crystal; symmetry; system; theory; remark; result
In-Zn-O in the amorphous phase (In:Zn at. ratio 5:1); -; "O atom (bonded to 4 In; 3.97 Å from the defect) at interstitial H (charge -1; as H on metal; nearest metals In at 1.8 Å, In at 2.1 Å, In at 2.8 Å, In at 3.1 Å and In at 3.2 Å)"; r2SCAN; "such values missed their lab check; a learned potential made the glass; usually not the lowest form at this charge"; "¹⁷O quadrupole coupling constant (C_Q) 1.80 MHz; electric-field-gradient (EFG) asymmetry η 0.40"
W(110)/amorphous HfO2/W(110) with an excess of 6.2 O atoms nm⁻²; -; "O atom (bonded to 4 Hf at 2.08 to 2.50 Å; 2.6 Å from the defect's centre; 3.7 Å into the amorphous HfO2 from the electrode's outer plane) at interstitial O (1.4 Å outside the electrode's outer plane) in a stack"; r2SCAN ΔSCF; "atoms' shifts narrowly missed their lab check; one small model of the interface; the stack has a lower, rebuilt form"; O 1s CLS vs. the same atom with the defect absent 0.01 eV
cubic ScAl; Pm-3m, No. 221; Pt diffusion by exchange with a vacancy, on the Al sublattice, in a pair with one Al vacancy; optB86b-vdW on r2SCAN geometries; "not checked against measurements; the whole cell distorts, so it may depend on the cell's size; an upper bound; activation energies built on it missed their lab check"; "activation energy for migration in three dimensions 2.58 eV; E_saddle,max (solute hops) − E_min (solute–vacancy pair) 2.23 eV"
clean (111) surface of platinum; -; "surface Pt atom (bonded to 9 Pt, and to F of the adsorbate; level with the adsorbate-free surface's top heavy atom; one of 2 alike) beside reacted ClF3 (split into ClF (on Pt) and 2 × F (on Pt)), coverage 0.94 × 10¹⁴ cm⁻²"; r2SCAN on r2SCAN+rVV10 geometries; other products may be lower; "net Bader charge of the platinum atom in the ground state 0.25 e; q_Bader(Pt) with the core hole (hole charge included) 0.24 e; range of initial-state Pt 4f7/2 core-level shifts among like atoms (max − min) 0.15 eV"
In-Zn-O in the amorphous phase (In:Zn at. ratio 1:5); -; "In atom (bonded to 5 O; 3.05 Å from the defect) at an O vacancy holding two H (charge 0; as two H on metals; the missing O was bonded to 2 In and 2 Zn; nearest metals Zn at 1.9 Å, In at 2.2 Å, In at 2.5 Å, Zn at 2.7 Å and Zn at 3.6 Å)"; r2SCAN; "not checked against measurements; a learned potential made the glass; with the core hole its sign may differ"; "initial-state In 1s core-level shift (CLS) from the mean In binding energy in the defect-free film 0.37 eV; defect-induced initial-state shift in the In 1s binding energy of the same atom 0.11 eV"
clean (0001) surface of cobalt; -; "surface Co atom (bonded to 9 Co, and to C of the adsorbate; level with the adsorbate-free surface's top heavy atom) beside intact adsorbed RuCp2, coverage 1.19 × 10¹⁴ cm⁻²"; r2SCAN on r2SCAN+rVV10 geometries; "partly dissociated, with a bond stretched by over 18%; at best metastable, as a reacted form is lower"; "net Bader charge of the cobalt atom in the ground state 0.09 e; q_Bader(Co) with the core hole (hole charge included) -0.02 e; Co local magnetic moment (spin part, ground state) 1.83 μ_B; Co atomic spin moment (core-hole state) 0.46 μ_B"
pre-reactive complex for gas-phase ligand exchange between WOF4 and SiH(CH3)3 to form WH(O)F3 and SiF(CH3)3; -; spin-zero state; ωB97X-D3(BJ); -; "d(Si–F) for the bond formed by the reaction 3.15 Å; Mayer bond order (MBO) of the Si–F bond created during the reaction 0.00"
the reaction Zr(CH3O)(MeCp)2(CH3)* + H* → Zr(MeCp)2(CH3)* + CH3OH* on Si-terminated ZrSi2(021) (axes c < a < b); -; -; harmonic transition-state theory on rev-vdW-DF2; "this method missed its lab check on barriers; only an estimate, as no saddle converged"; "log10 of the forward reaction rate per site in s⁻¹ at unit coverages and 200 °C -10.2; log10 of the forward reaction rate per site in s⁻¹ at unit coverages and 300 °C -6.2; log10 of the forward reaction rate per site in s⁻¹ at unit coverages and 400 °C -3.4; log10 of the site-normalized backward rate constant in s⁻¹ at unit coverages, 300 °C 2.9"